Compound & Symmetry & Theory & Inverse range of the dielectric screening [Å⁻¹] \\
\hline
orthorhombic barium orthothiosilicate & #62 & a fit to the RPA's screening (on r2SCAN's bands) & 1.25 \\
(SeCl3)(SO3Cl) & R-3 & a fit to the RPA's screening (on r2SCAN's bands) & 1.23 \\
CsAgH2 & I4/mcm & a fit to the RPA's screening (on r2SCAN's bands) & 1.15 \\
orthorhombic CsLu$_2$O$_4$Rb & #62 & a fit to the RPA's screening (on r2SCAN's bands) & 1.38 \\
NaBeAs & P63/mmc & a fit to the RPA's screening (on r2SCAN's bands) & 1.14 \\
rhombohedral lutetium(III) chloride & #148 & a fit to the RPA's screening (on r2SCAN's bands) & 1.27 \\
cubic calcium dichloride & #225 & a fit to the RPA's screening (on r2SCAN's bands) & 1.32 \\
Ra2CaI6 & P-62m & a fit to the RPA's screening (on r2SCAN's bands) & 1.20 \\
pure-silica chabazite (silicon dioxide) & #166 & a fit to the RPA's screening (on r2SCAN's bands) & 1.22 \\
orthorhombic lithium tetrahydroborate & #40 & a fit to the RPA's screening (on r2SCAN's bands) & 1.22 \\
MgBeC & P63/mmc & a fit to the RPA's screening (on r2SCAN's bands) & 1.32 \\
orthorhombic AlBeInS$_4$ & #62 & a fit to the RPA's screening (on r2SCAN's bands) & 1.28 \\